At the r²SCAN level, VPdAu (space group #107) shows a V 3d PDOS at E_F (states/eV/V atom) of 0.71, a Pd 4d PDOS at E_F (states/eV/Pd atom) of 0.19 and an Au 5d PDOS at E_F (states/eV/Au atom) of 0.086.
According to r²SCAN+rVV10, Ni3PtTe8 (space group C2/m) has a Ni 3d PDOS at E_F (states/eV/Ni atom) of 0.64, a Pt 5d PDOS at E_F (states/eV/Pt atom) of 0.22, a Te 5s PDOS at E_F (states/eV/Te atom) of 0.030 and a Te 5p PDOS at E_F (states/eV/Te atom) of 0.44.
At the r²SCAN level, Mg₂AgZnGa (space group #11) shows an Ag 4d PDOS at E_F (states/eV/Ag atom) of 0.030, a Zn 3d PDOS at E_F (states/eV/Zn atom) of 0.006, a Ga 4s PDOS at E_F (states/eV/Ga atom) of 0.070 and a Ga 4p PDOS at E_F (states/eV/Ga atom) of 0.37.
According to r²SCAN, Ca₂InGa (space group #225) has a Ca 3d PDOS at E_F (states/eV/Ca atom) of 0.31, an In 5s PDOS at E_F (states/eV/In atom) of 0.034, an In 5p PDOS at E_F (states/eV/In atom) of 0.52, a Ga 4s PDOS at E_F (states/eV/Ga atom) of 0.070 and a Ga 4p PDOS at E_F (states/eV/Ga atom) of 0.42.
According to r²SCAN+U+rVV10, K3Co2Br8 (space group R-3m) has a Co 3d PDOS at E_F (states/eV/Co atom) of 0.34 and a Br 4p PDOS at E_F (states/eV/Br atom) of 0.82.
At the r²SCAN level, TaNbZn₂ (space group #123) shows a Ta 5d PDOS at E_F (states/eV/Ta atom) of 0.73, a Nb 4d PDOS at E_F (states/eV/Nb atom) of 0.66 and a Zn 3d PDOS at E_F (states/eV/Zn atom) of 0.014.
According to r²SCAN, La₅Ir₂Au (space group #140) has a La 5d PDOS at E_F (states/eV/La atom) of 1.25, a La 4f PDOS at E_F (states/eV/La atom) of 0.13, an Ir 5d PDOS at E_F (states/eV/Ir atom) of 0.26 and an Au 5d PDOS at E_F (states/eV/Au atom) of 0.072.
According to r²SCAN, Rb₂GaTe₃O₁₂ (space group #166) has a Ga 4s PDOS at E_F (states/eV/Ga atom) of 0.00, a Ga 4p PDOS at E_F (states/eV/Ga atom) of 0.012, a Te 5s PDOS at E_F (states/eV/Te atom) of 0.001, a Te 5p PDOS at E_F (states/eV/Te atom) of 0.010 and an O 2p PDOS at E_F (states/eV/O atom) of 0.48.
According to r²SCAN, BaSc₄O₆ (space group #63) has a Ba 5d PDOS at E_F (states/eV/Ba atom) of 0.22, a Sc 3d PDOS at E_F (states/eV/Sc atom) of 0.92 and an O 2p PDOS at E_F (states/eV/O atom) of 0.070.
At the r²SCAN level, SrCr5S8 (space group Cm) shows a Sr 4d PDOS at E_F (states/eV/Sr atom) of 0.080, a Cr 3d PDOS at E_F (states/eV/Cr atom) of 0.50 and a S 3p PDOS at E_F (states/eV/S atom) of 0.11.
At the r²SCAN level, Ba₂Pt₂Zn (space group #43) shows a Ba 5d PDOS at E_F (states/eV/Ba atom) of 0.52, a Pt 5d PDOS at E_F (states/eV/Pt atom) of 0.14 and a Zn 3d PDOS at E_F (states/eV/Zn atom) of 0.007.
According to r²SCAN, MgRhGa (space group #189) has a Rh 4d PDOS at E_F (states/eV/Rh atom) of 0.41, a Ga 4s PDOS at E_F (states/eV/Ga atom) of 0.072 and a Ga 4p PDOS at E_F (states/eV/Ga atom) of 0.38.
At the r²SCAN level, VW (space group #221) shows a V 3d PDOS at E_F (states/eV/V atom) of 0.84 and a W 5d PDOS at E_F (states/eV/W atom) of 0.62.
At the r²SCAN level, η-W₃Fe₃C shows a W 5d PDOS at E_F (states/eV/W atom) of 0.84, a Fe 3d PDOS at E_F (states/eV/Fe atom) of 0.62 and a C 2p PDOS at E_F (states/eV/C atom) of 0.14.
At the r²SCAN level, W₂RhB₂ (space group #127) shows a W 5d PDOS at E_F (states/eV/W atom) of 0.56, a Rh 4d PDOS at E_F (states/eV/Rh atom) of 0.39 and a B 2p PDOS at E_F (states/eV/B atom) of 0.041.
At the r²SCAN+rVV10 level, AuSn₂Te (space group #166) shows an Au 5d PDOS at E_F (states/eV/Au atom) of 0.063, a Sn 5s PDOS at E_F (states/eV/Sn atom) of 0.073, a Sn 5p PDOS at E_F (states/eV/Sn atom) of 0.52, a Te 5s PDOS at E_F (states/eV/Te atom) of 0.040 and a Te 5p PDOS at E_F (states/eV/Te atom) of 0.25.
According to r²SCAN, BaSrIn₂ (space group #225) has a Ba 5d PDOS at E_F (states/eV/Ba atom) of 0.35, a Sr 4d PDOS at E_F (states/eV/Sr atom) of 0.45, an In 5s PDOS at E_F (states/eV/In atom) of 0.044 and an In 5p PDOS at E_F (states/eV/In atom) of 0.64.
At the r²SCAN level, Ni₂RhPt₆ (space group #12) shows a Ni 3d PDOS at E_F (states/eV/Ni atom) of 0.32, a Rh 4d PDOS at E_F (states/eV/Rh atom) of 1.26 and a Pt 5d PDOS at E_F (states/eV/Pt atom) of 0.67.
At the r²SCAN level, Sr₂Au₆GaSn (space group #59) shows a Sr 4d PDOS at E_F (states/eV/Sr atom) of 0.35, an Au 5d PDOS at E_F (states/eV/Au atom) of 0.078, a Ga 4s PDOS at E_F (states/eV/Ga atom) of 0.080, a Ga 4p PDOS at E_F (states/eV/Ga atom) of 0.43, a Sn 5s PDOS at E_F (states/eV/Sn atom) of 0.061 and a Sn 5p PDOS at E_F (states/eV/Sn atom) of 0.58.
At the r²SCAN level, Sc₃FeRh₄ (space group #123) shows a Sc 3d PDOS at E_F (states/eV/Sc atom) of 0.20, a Fe 3d PDOS at E_F (states/eV/Fe atom) of 0.59 and a Rh 4d PDOS at E_F (states/eV/Rh atom) of 0.22.
According to r²SCAN, YMg2Au2 (space group P21/m) has an Y 4d PDOS at E_F (states/eV/Y atom) of 0.94 and an Au 5d PDOS at E_F (states/eV/Au atom) of 0.052.
At the r²SCAN level, CaCu₄Si₂ (space group #140) shows a Ca 3d PDOS at E_F (states/eV/Ca atom) of 0.26, a Cu 3d PDOS at E_F (states/eV/Cu atom) of 0.10 and a Si 3p PDOS at E_F (states/eV/Si atom) of 0.41.
At the r²SCAN+rVV10 level, YScC (space group #11) shows an Y 4d PDOS at E_F (states/eV/Y atom) of 0.60, a Sc 3d PDOS at E_F (states/eV/Sc atom) of 0.48 and a C 2p PDOS at E_F (states/eV/C atom) of 0.061.
At the r²SCAN level, Mg₂Ni₂RuZn₅ (space group #127) shows a Ni 3d PDOS at E_F (states/eV/Ni atom) of 0.36, a Ru 4d PDOS at E_F (states/eV/Ru atom) of 0.50 and a Zn 3d PDOS at E_F (states/eV/Zn atom) of 0.006.
At the r²SCAN level, Hf₂PtAg₃ (space group #99) shows a Hf 5d PDOS at E_F (states/eV/Hf atom) of 0.48, a Pt 5d PDOS at E_F (states/eV/Pt atom) of 0.11 and an Ag 4d PDOS at E_F (states/eV/Ag atom) of 0.025.
At the r²SCAN level, Ba₂AgIn (space group #11) shows a Ba 5d PDOS at E_F (states/eV/Ba atom) of 0.29, an Ag 4d PDOS at E_F (states/eV/Ag atom) of 0.010, an In 5s PDOS at E_F (states/eV/In atom) of 0.016 and an In 5p PDOS at E_F (states/eV/In atom) of 0.23.
At the r²SCAN level, YZr₃Fe₈ (space group #160) shows an Y 4d PDOS at E_F (states/eV/Y atom) of 0.29, a Zr 4d PDOS at E_F (states/eV/Zr atom) of 0.48 and a Fe 3d PDOS at E_F (states/eV/Fe atom) of 0.39.
According to r²SCAN, Zr₂Au₂Ga₃ (space group #63) has a Zr 4d PDOS at E_F (states/eV/Zr atom) of 0.75, an Au 5d PDOS at E_F (states/eV/Au atom) of 0.10, a Ga 4s PDOS at E_F (states/eV/Ga atom) of 0.031 and a Ga 4p PDOS at E_F (states/eV/Ga atom) of 0.22.
At the r²SCAN level, GdY₃Ni₄ (space group #6) shows a Gd 5d PDOS at E_F (states/eV/Gd atom) of 0.79, a Gd 4f PDOS at E_F (states/eV/Gd atom) of 0.030, an Y 4d PDOS at E_F (states/eV/Y atom) of 0.75 and a Ni 3d PDOS at E_F (states/eV/Ni atom) of 0.32.
According to r²SCAN, La₈RuRhIr₂ (space group #10) has a La 5d PDOS at E_F (states/eV/La atom) of 0.81, a La 4f PDOS at E_F (states/eV/La atom) of 0.074, a Ru 4d PDOS at E_F (states/eV/Ru atom) of 0.14, a Rh 4d PDOS at E_F (states/eV/Rh atom) of 0.11 and an Ir 5d PDOS at E_F (states/eV/Ir atom) of 0.11.
At the r²SCAN level, ZrPd₅Pt₆ (space group #71) shows a Zr 4d PDOS at E_F (states/eV/Zr atom) of 0.22, a Pd 4d PDOS at E_F (states/eV/Pd atom) of 1.11 and a Pt 5d PDOS at E_F (states/eV/Pt atom) of 1.15.
At the r²SCAN level, Li4AgNp3Se8 (space group R-3m) shows an Ag 4d PDOS at E_F (states/eV/Ag atom) of 0.19, a Np 6d PDOS at E_F (states/eV/Np atom) of 0.042, a Np 5f PDOS at E_F (states/eV/Np atom) of 0.66 and a Se 4p PDOS at E_F (states/eV/Se atom) of 0.16.